Computed values

Formula	Space group	System	Theory	Remark	Result
MnCo$_5$	P4/mmm, No. 123	(110) face, 3.4 Å film	DFT-PBEsol	-	magnetic moment per atom 2.02 μB per atom
ZnAlPS	R3m, No. 160	Ga substitutional on Zn (GaZn), 1 in 16	DFT-HSE06	doubtful	energy of substitution 2.08 eV
VIr$_2$Al$_8$	Immm, No. 71	(001) face, 16.6 Å film	r2SCAN+SOC	-	surface formation energy 2.13 J/m^2
SrCu$_2$As$_2$	P4/nmm, No. 129	(100) face, 6.4 Å film	DFT-HSE06	-	DOS within ~0.2 eV of E$_F$ 0.341 states/eV per atom